Computed values

Task: estimate the r2SCAN+rVV10 result for an S atom (bonded to C) of gaseous carbonyl sulfide (COS) (free molecule).
Answer: S-C bond distance 1.56 Å

Task: estimate the ωB97M-V//r2SCAN+rVV10 result for the reaction Al(CH3)2* + F* → Al vacancy + AlF(CH3)2(g) at a top Al atom (originally bonded to 3 F and 3 O) on fluorinated α-Al₂O₃(0001), θ(F) = 10.2 nm⁻² (reconstructed surface, 1.37 nm² cell) (remark: not checked against measurements; a state may be metastable; the starting site has a lower form; the surface has many rebuilt forms, and lower ones may exist).
Answer: ΔE_des of the etch product 3.29 eV

Q: What does ωB97M-V//ωB97X-D3(BJ) give for the gas-phase dissociative electron attachment e⁻ + In(SiH3) → In + SiH3⁻ (remark: not checked against measurements)?
A: The thermodynamic threshold energy at 0 K is 0.62 eV.

Task: estimate the HSE06 result for missing O atom with H added, near the boundary of amorphous HfO₂ on amorphous InGaZnO₄ (5.7 Å from interface 1 on the amorphous HfO₂ side) (remark: one site in one model; the passivant doesn't stay bonded at the defect).
Answer: net spin moment of the cell at charge +3 0.00 μ_B, closest-neighbor bond length of the H atom, to O, charge state +3 0.973 Å and intrinsic atomic orbital charge, H atom, q = +3 0.38 e

Q: What does harmonic transition-state theory on RPBE//rev-vdW-DF2 give for the reaction Ru(C2H5)Cp(CO)2* → Ru(C2H4)Cp(CO)2* + H* on Ru(0001) precovered with 5.0 C2H5 per nm² (1.59 nm² cell) (remark: the layer rearranges into a higher form than its reference, and a lower one may exist; the search may have missed a lower arrangement of the layer; may be too fast, as any rise to the separated fragments isn't counted)?
A: The log10 of the probability of reaction per impinging gas molecule at 300 °C, provided the layer does not block it is -42.4.

Q: What does HSE06 on r2SCAN geometries give for hexagonal SiC (4H, P6₃mc) with 3.0×10²¹ Sn atoms/cm³ occupying 6.25% of the C positions (ordered array of neutral impurities on hexagonal (h) sites, 4 nearest-neighbor Si, pure host's r2SCAN lattice, local symmetry 3m, spin-orbit coupling neglected) (remark: not checked against measurements; another form is close in energy, and other methods may prefer it; the doped cell is a semimetal)?
A: The computed mean energy of the third-lowest impurity band in the gap (above the valence band edge) is 2.15 eV, the computed bottom of the third-lowest impurity band in the gap (above the valence band edge) is 1.49 eV, the computed top of the third-lowest impurity band in the gap (above the valence band edge) is 3.47 eV, the filling of the third-lowest impurity band in the gap is 89 %, the share on Sn of the third-lowest impurity band in the gap is 30 % and the share on Sn's neighbors of the third-lowest impurity band in the gap is 25 %.

Q: What does LDA give for rutile-phase TiO₂ doped substitutionally with 1 Al in place of Ti and interstitially with 1 H per 8 formula units (most stable arrangement found, (110)-oriented film, -2% in-plane biaxial strain, P1 symmetry, axes of the ideal rutile cell, a ≤ b) (remark: the same calculation in PBEsol on the r2SCAN+rVV10 structure missed its lab check)?
A: The electronic dielectric constant along a is 6.42, the b-axis optical permittivity is 6.54 and the electronic (ion-clamped) permittivity along c is 7.39.

Q: What does r2SCAN give for an O atom (bonded to 1 In and 3 Zn; to 4 Zn without the defect; 3.84 Å from the defect) at interstitial H (charge +1; as a hydroxyl; nearest metals Zn at 2.5 Å, Zn at 2.5 Å, In at 2.7 Å, Ga at 2.9 Å and Zn at 3.0 Å) in amorphous 1:3:6 indium-gallium-zinc oxide (remark: such values missed their lab check; a learned potential made the glass; the structure isn't a minimum in HSE06)?
A: The ¹⁷O C_Q is 2.28 MHz and the quadrupolar asymmetry parameter ηQ is 0.78.

Q: What does r2SCAN+rVV10//rev-vdW-DF2 give for the dissociation of BN(C(CH₃)(NCH₃))(CH₃)* into Me-amd* and B* on the Ir(111) surface (Me-amd: N,N'-dimethylacetamidinate) (remark: the same calculation in rev-vdW-DF2 missed its lab check)?
A: The activation barrier relative to the adsorbed reactant is 1.37 eV.

Q: What does HSE06 ΔSCF give for a Si atom (bonded to 4 O at 1.58 to 1.64 Å; 5.3 Å into the amorphous SiO2 from the interface) in a stack of a-HfO₂/a-SiO₂ stack (remark: atoms' shifts narrowly missed their lab check; one small model of the interface; the frozen core made Si's shifts 12% too large in test molecules)?
A: The silicon 2p binding energy minus its average over the interior of the amorphous SiO₂ layer is 0.00 eV.

Q: What does r2SCAN+rVV10 give for NMe3 adsorbed on bare monoclinic WO3(001) (coverage 0.92 per nm², intact)?
A: The adsorption-induced deformation energy of the surface is 0.40 eV, the distortion energy of the adsorbate, E_dist,ads is 0.13 eV, the ΔE_int of the deformed adsorbate and slab is -1.69 eV and the non-local van der Waals contribution to the adsorption energy is -0.46 eV.

Task: estimate the RPBE on r2SCAN geometries result for Ir on W's site in amorphous W36Si14N50 (mean over sites) (remark: not checked against measurements; a learned potential made the glass; some hops don't start from their lowest state; only 2 sites gave a value; sites were chosen for an easy hop of the host's atom).
Answer: Eb(solute–V_W), neighbouring pair, positive for attraction -0.17 eV